First-principles data

According to PBEsol, ZnCd3SSe2Te (Cm) (+1% uniaxial strain along [010]) has a volume of 27.1 Å³/atom. According to DD-RSH-CAM, MgCd$_2$HgS$_4$ (Pm) (+1.2% strain applied along the [001] axis) has a theoretical band gap of 2.66 eV. At the PET-MAD-S 1.6 (machine-learned potential) level, Mg$_2$Zn$_2$S$_3$Te (P3m1) (at a pressure of 2 GPa) (remark: without LO-TO splitting) shows a highest zone-center phonon frequency of 417 cm-1. According to r2SCAN+rVV10, CdSnGe$_2$O$_6$ (R3) has a density of 5.951 g/cm³, a mean distance to the nearest neighbour of 1.933 Å and a lattice constant a of 5.013 Å.